optB88-vdW gives YZn2SbO6 (R3, no. 146) a V/N of 12.3 Å³/atom.

HSE06 hybrid DFT gives Pb4MnSe2Te3 (I4mm, no. 107) (+2.4% biaxial strain in the (001) plane) (remark: not the ground state) a length of lattice vector a of 4.558 Å, a lattice constant c of 31.17 Å, a theoretical density of 7.304 g cm⁻³, a mean distance to the closest neighbouring atom of 2.954 Å, a shortest bond length from Mn to its first coordination sphere of 2.628 Å and a maximum distance from Mn to its first-shell neighbors of 3.230 Å.

SevenNet-l3i5 (machine-learned potential) predicts that TaFeRh6 (P4/mmm, no. 123) has a V/N of 14.4 Å³/atom.

GGA-PBEsol gives KSbF6 (Fm-3m, no. 225) (+0.5% uniaxial strain along [001]) (remark: without LO-TO splitting) a top zone-centre optical mode of 641 cm-1.

HSE06 hybrid DFT gives gamma-PbGe4O9 an enthalpy of formation of -1.62 eV/atom.

SOGGA gives Nb5Mo3 (P4/mmm, no. 123) a V/N of 16.4 Å³/atom.

HSEsol gives InAl4PSb4 (I-4, no. 82) (at 1 GPa) a CBM effective mass of 0.31 m0.

LDA (VWN) gives Hf2Ti6SiGe3 (C2) an electronic DOS in a window of about ±0.4 eV centered on the Fermi energy of 0.655 states/eV per atom.

DFT-LDA predicts that hexagonal Pd2Ge (P-62m, no. 189) has an electronic DOS in a window of about ±0.2 eV centered on the Fermi energy of 0.253 states/eV per atom.

HSE06 hybrid DFT predicts that TaNb2MoW12 (Fmmm, no. 69) (at 16 GPa) has a computed E_gap of 0.00 eV.

PET-MAD-S 1.6 (machine-learned potential) gives CoB (Pnma, no. 62) (+0.75% biaxial strain in the (100) plane) an E_strained − E_unstrained of 1.257 meV per atom and a ⟨σ_∥⟩ (tension positive) of 3.694 GPa.

r2SCAN meta-GGA predicts that Zr2NbSi2 (P4/mbm) (-1.2% uniaxial strain along [110]) has a V/N of 17.6 Å³/atom.